Calculated properties

BrI4RbSr2 (I4/mcm, No. 140) by r²SCAN+rVV10 -> average volume per atom 38.1 Å^3/atom
HSe2V (P63/mmc, No. 194), spin-unpolarized by r²SCAN+rVV10 -> enthalpy of formation -0.62 eV/atom